{"compound": "Ru2Co2CuAl5", "space_group": "P4/mmm", "method": "SevenNet-l3i5 (machine-learned potential)", "formation energy [eV/atom]": -0.61}
{"compound": "Zn2GaNO2", "space_group": "Cmc21", "method": "PBEsol", "formation energy [eV/atom]": -1.19}